First-principles data

monoclinic intermetallic Mo5Cr (C2/m) / r2SCAN / formation energy per atom: 0.10 eV per atom
Gd3Pt2In3 (P-62m) / SevenNet-0 (machine-learned potential) / formation energy per atom: -0.92 eV per atom
orthorhombic intermetallic Pt3Ni2CuAl6 (Cmmm) / AM05 (remark: doubtful: it includes the strain energy of another functional's geometry) / formation energy per atom: -0.74 eV per atom
Zr2Ag2Tl3Sn (Fmmm) / HSE06 / formation energy per atom: -0.12 eV per atom
orthorhombic GaSF (Amm2) / rev-vdW-DF2 / formation energy per atom: -1.33 eV per atom
orthorhombic Mg2PtO4 (magnesium platinum oxide) (Cmmm) / PBEsol / formation energy per atom: -1.90 eV per atom
tetragonal Na3CrO4 (sodium chromium oxide) (I-42m) / PBEsol / formation energy per atom: -1.83 eV per atom
orthorhombic intermetallic Nb2PtPd3 (Pmm2) / r2SCAN / formation energy per atom: -0.54 eV per atom
YSc6InN8 (C2/m) / PET-OMat-S+D3(BJ) (machine-learned potential) / formation energy per atom: -1.79 eV per atom
trigonal intermetallic CoAuCu4Sn6 (P-3m1) / HSE06 (remark: doubtful: it includes the strain energy of another functional's geometry) / formation energy per atom: 0.01 eV per atom
rhombohedral AsSbSeTe2 (R3m) / optB88-vdW (remark: doubtful: it includes the strain energy of another functional's geometry) / formation energy per atom: -0.08 eV per atom
rhombohedral ZnLuPTe (R-3m) / HSE06+D3(BJ) (remark: doubtful: it includes the strain energy of another functional's geometry) / formation energy per atom: -0.96 eV per atom
La4AgPdSn8 (Cm) / SOGGA (remark: doubtful: it includes the strain energy of another functional's geometry) / formation energy per atom: -0.73 eV per atom
monoclinic ZrSn2PtSe8 (zirconium tin platinum selenide) (P2/m) / LDA (remark: doubtful: it includes the strain energy of another functional's geometry) / formation energy per atom: -0.54 eV per atom
monoclinic intermetallic LaY5Bi6 (C2/m) / PBEsol / formation energy per atom: -0.97 eV per atom
ScInSn (Cmcm) / PBEsol / formation energy per atom: -0.50 eV per atom
Ni6N (P-31m) / RPA@PBEsol (remark: doubtful: it includes the strain energy of another functional's geometry) / formation energy per atom: 0.08 eV per atom
monoclinic AlNaSiO4 (C2) / LDA (remark: doubtful: it includes the strain energy of another functional's geometry) / formation energy per atom: -3.00 eV per atom; vs measured: AlNaSiO4 (nepheline, P63): formation enthalpy = -497 kcal/mol (298 K)
triclinic Sr4PSbICl (P1) / WC (remark: doubtful: it includes the strain energy of another functional's geometry) / formation energy per atom: -1.63 eV per atom
monoclinic Pt2MoS6 (platinum molybdenum sulfide) (C2/m) / rVV10 / formation energy per atom: -0.44 eV per atom
GdSbO4 (I41/a) / MACE-MPA-0+D3(BJ) (machine-learned potential) / formation energy per atom: -2.57 eV per atom
tetragonal UCu2Si2 (uranium copper silicide) (P4/nmm) / PBEsol / formation energy per atom: -0.24 eV per atom
tetragonal intermetallic V2CrTi (P4/mmm) / PET-OMat-S (machine-learned potential) / formation energy per atom: 0.09 eV per atom
Pb5Se4Te (I4/m) / SOGGA / formation energy per atom: -0.46 eV per atom